Ba3SrNb2O9 in P-3m1, #164, +2% uniaxial strain along [0001] by DFT (PBEsol) → strain energy 1.255 meV/atom, applied uniaxial stress (σ > 0 for tension) 1.453 GPa